At the hybrid DFT (HSE06) level, a-InGaZnO4 (cooled at 270 K/ps) with interstitial H (168-atom sample no. 2, Fermi level at the conduction band minimum, against ½H2) (remark: a learned potential made the glass; not checked against measurements) shows a formation energy of the energetically most favourable site, charge +1 of -1.16 eV and a formation energy at the energetically preferred site for net charge -1, taking only the hydride form for the -1 state of 0.52 eV.